Computed values

| crystal | symmetry | theory | calculated bandgap [eV] |
|---|---|---|---|
| Ba3AlP3 | Cmce | hybrid DFT (HSE06) | 1.32 |